## Ag8GeTe6 in Pmn21
r²SCAN+rVV10 results
Ag 4d orbital occupancy per atom: 9.9
Ag 4d-band center vs. VBM (occupied states): -4.10 eV
Ge 4s orbital occupancy per atom: 1.4
Ge 4s-band center vs. VBM (occupied states): -9.79 eV
Ge 4p orbital occupancy per atom: 2.5
Te 5s orbital occupancy per atom: 1.8

## Zr2Ni3Sn2 in R3m
r2SCAN meta-GGA results
Zr 4d orbital occupancy per atom: 3.2
occupied Zr 4d band centre relative to EF: -2.69 eV
Ni 3d orbital occupancy per atom: 8.9
occupied Ni 3d band centre relative to EF: -2.13 eV
Sn 5s orbital occupancy per atom: 1.3
occupied Sn 5s band centre relative to EF: -8.48 eV

## hexagonal SrZnGe in P6₃/mmc
r2SCAN meta-GGA results
interband part of Im ε(ω) at a photon energy of 0.5 eV: 5.2
interband part of Im ε(ω) at a photon energy of 0.75 eV: 0.89
interband part of Im ε(ω) at a photon energy of 1 eV: 0.19
interband part of Im ε(ω) at a photon energy of 1.25 eV: 14
interband part of Im ε(ω) at a photon energy of 1.5 eV: 22
interband part of Im ε(ω) at a photon energy of 2 eV: 27

## monoclinic Sr₂BiAuO₆ in C2/m
r2SCAN meta-GGA results
energy offset between the first and second valence bands: 0.28 eV

## tetragonal NbMn₃Pd₁₂ in P4/mmm
r2SCAN meta-GGA results
DOS at the Fermi level: 0.55 per eV per atom

## tetragonal Mg₂Co₅PtB₂ in P4/mbm
r2SCAN meta-GGA results
density of states at the Fermi level with spin-orbit coupling: 0.53 per eV per atom
SOC-corrected cohesive energy: 4.52 eV per atom

## monoclinic Ag₃Au₆Al in P2₁/m
r2SCAN meta-GGA results
Al-site Vzz: -1.07 ×10²¹ V/m²
Al quadrupolar asymmetry parameter ηQ: 0.59
magnitude of CQ(Al): 3.80 MHz
frequency of the uppermost Al NQR line: 1.08 MHz

## eta-Ti₄Zn₂N
r2SCAN meta-GGA results
cell volume per atom: 13.8 Å³ per atom